Calculated properties

At the r²SCAN level, Cl on O's site in amorphous In-Ga oxide (In:Ga = 2:1) (remark: a learned potential made the glass; not checked against measurements; a lower hop is often missed; one hop doesn't show how mobile it is) shows a σ(Ea) over sites, lowest single hop of Cl, q = +1 of 0.66 eV.
At the rev-vdW-DF2 level, SiCl4* on Si-terminated NbSi2(10-12) precovered by CH3* at 6.5 nm⁻² (1.53 nm² surface supercell) (remark: the surface itself rearranges; may include a further rebuilding of the surface) shows a d(Cl–Si) in the adsorbate of 2.04 Å.
According to r2SCAN+rVV10, wurtzite AlN co-doped with Ca (16.7% of cation sites) and Ti (16.7% of cation sites) ((0001) film, 0% biaxial strain, Al32Ca8Ti8N48 SQS cell, homogeneous polarization switching via the h-BN-like structure) (remark: not checked against measurements) has an activation barrier for ferroelectric switching of 334.7 meV per formula unit, an energy offset of the reversed-polarization state from the starting state, without dopant migration of -5.3 meV per formula unit and a spontaneous polarisation along c, taken as half the switched charge of 118.8 μC cm⁻².
According to r²SCAN, interstitial hydrogen in amorphous gallium zinc oxide (Ga:Zn = 1:2) (156-atom supercell, sample 6) (remark: a learned potential made the glass; the activation energy is too high, to judge by measurements) has a migration energy for long-range transport measured from the global-minimum site, charge state +1 of 1.08 eV.